Computed values

V_O–H complex near the a-La2O3/a-SiO2 interface (d_int = 0.3 Å (in a-SiO2, from interface #1)) was studied in TASK (remark: one site in one model; a metastable level in HSE06; the same calculation in HSE06 missed its lab check), where its +1/0 CTL referenced to the VBM of amorphous La2O3 equals 4.24 eV.
an O vacancy near the interface of amorphous La2O3 on amorphous HfO2 (5.2 Å into the amorphous HfO2 from interface 2, at a site bonded to 3 Hf) was studied in hybrid DFT (HSE06) (remark: one site in one model; the glass itself may hold the carrier; not converged with the cell's size; this method missed its lab check), where its 0/-1 CTL referenced to the VBM of amorphous La2O3 equals 4.08 eV, its trap level (0/-1) below E_C of a-La2O3 equals 0.64 eV, its 0/-1 CTL referenced to the VBM of amorphous HfO2 equals 4.83 eV and its trap level (0/-1) below E_C of a-HfO2 equals 0.73 eV.